Computed values

When thallium indium sulfide-III (temperature: 600, bands: hse06, carriers: electrons, doping: 19) is calculated with AMSET without the carriers' screening of phonons (r2SCAN's bands fitted to HSE06's, with spin-orbit coupling), the Seebeck coefficient with 10¹⁹ electrons per cm³ at 600 K by AMSET is -300 μV/K, the peak power factor with electrons at 600 K by AMSET is 6.0 μW/(cm K²), the peak power factor with electrons at 600 K by AMSET along the best axis is 7.7 μW/(cm K²), the ratio of the best axis's peak power factor with electrons at 600 K by AMSET to the worst axis's at that doping is 3.2 and the peak figure of merit with electrons at 600 K for an assumed lattice is 0.29.
When AgCu2TaTe4 in P-42m, #111 (temperature: 600, bands: hse06, carriers: electrons, doping: 19) is calculated with AMSET without the carriers' screening of phonons (r2SCAN's bands fitted to HSE06's, with spin-orbit coupling), the Seebeck coefficient with 10¹⁹ electrons per cm³ at 600 K by AMSET is -478 μV/K, the peak power factor with electrons at 600 K by AMSET is 23.8 μW/(cm K²), the peak power factor with electrons at 600 K by AMSET along the best axis is 27.8 μW/(cm K²), the ratio of the best axis's peak power factor with electrons at 600 K by AMSET to the worst axis's at that doping is 1.7 and the peak figure of merit with electrons at 600 K for an assumed lattice is 0.91.
When Tl2SrPbSi2Te6 in P-31c, #163 (temperature: 600, bands: hse06, carriers: electrons, doping: 19) is calculated with AMSET without the carriers' screening of phonons (r2SCAN's bands fitted to HSE06's, with spin-orbit coupling), the Seebeck coefficient with 10¹⁹ electrons per cm³ at 600 K by AMSET is -290 μV/K, the peak power factor with electrons at 600 K by AMSET is 5.4 μW/(cm K²), the peak power factor with electrons at 600 K by AMSET along the best axis is 5.7 μW/(cm K²), the ratio of the best axis's peak power factor with electrons at 600 K by AMSET to the worst axis's at that doping is 1.1 and the peak figure of merit with electrons at 600 K for an assumed lattice is 0.28.
When KBaBi in Pnma (temperature: 600, bands: hse06, carriers: electrons, doping: 19) is calculated with AMSET without the carriers' screening of phonons (r2SCAN's bands fitted to HSE06's, with spin-orbit coupling), the Seebeck coefficient with 10¹⁹ electrons per cm³ at 600 K by AMSET is -148 μV/K, the peak power factor with electrons at 600 K by AMSET is 2.3 μW/(cm K²), the peak power factor with electrons at 600 K by AMSET along the best axis is 3.2 μW/(cm K²), the ratio of the best axis's peak power factor with electrons at 600 K by AMSET to the worst axis's at that doping is 3.5 and the peak figure of merit with electrons at 600 K for an assumed lattice is 0.12.
We ran AMSET without the carriers' screening of phonons (r2SCAN's bands fitted to HSE06's, with spin-orbit coupling) on MgCd2ZnSb4 in P21 (temperature: 600, bands: hse06, carriers: electrons, doping: 19) and found that its Seebeck coefficient with 10¹⁹ electrons per cm³ at 600 K by AMSET is -353 μV/K, its peak power factor with electrons at 600 K by AMSET is 59.3 μW/(cm K²), its peak power factor with electrons at 600 K by AMSET along the best axis is 70.5 μW/(cm K²), its ratio of the best axis's peak power factor with electrons at 600 K by AMSET to the worst axis's at that doping is 1.6 and its peak figure of merit with electrons at 600 K for an assumed lattice is 1.70.
We ran AMSET without the carriers' screening of phonons (r2SCAN's bands fitted to HSE06's, with spin-orbit coupling) on AgHgInSe3 in C2221 (temperature: 600, bands: hse06, carriers: electrons, doping: 19) and found that its Seebeck coefficient with 10¹⁹ electrons per cm³ at 600 K by AMSET is -165 μV/K, its peak power factor with electrons at 600 K by AMSET is 3.8 μW/(cm K²), its peak power factor with electrons at 600 K by AMSET along the best axis is 4.2 μW/(cm K²), its ratio of the best axis's peak power factor with electrons at 600 K by AMSET to the worst axis's at that doping is 1.3 and its peak figure of merit with electrons at 600 K for an assumed lattice is 0.19.
When SbAsTe3 in Pnma, #62 is calculated with AMSET without the carriers' screening of phonons (r2SCAN's bands fitted to HSE06's, with spin-orbit coupling), the Seebeck coefficient with 10¹⁹ electrons per cm³ at 600 K by AMSET is -260 μV/K, the rate at which polar phonons scatter electrons in the pure crystal at 600 K is 54.9 per ps, the share of polar phonons in the pure crystal's scattering of electrons at 600 K is 91 % and the conductivity with 10¹⁹ electrons per cm³ at 600 K by AMSET is 230 S/cm.
When MgGa2SnAs4 in I-42m is calculated with AMSET without the carriers' screening of phonons (r2SCAN's bands fitted to HSE06's, with spin-orbit coupling), the Seebeck coefficient with 10¹⁹ electrons per cm³ at 600 K by AMSET is -119 μV/K, the rate at which polar phonons scatter electrons in the pure crystal at 600 K is 16.4 per ps, the share of polar phonons in the pure crystal's scattering of electrons at 600 K is 93 % and the conductivity with 10¹⁹ electrons per cm³ at 600 K by AMSET is 772 S/cm.